Calculated properties

HgInPTe (R3m) by r²SCAN => density of states within about 0.2 eV of the Fermi energy 0.028 states/eV per atom, polycrystalline shear modulus in the Voigt-Reuss-Hill approximation 20.76 GPa, E_Hill 54.95 GPa, second-order elastic constant C11 82.76 GPa, second-order elastic constant C12 33.77 GPa, second-order elastic constant C13 33.59 GPa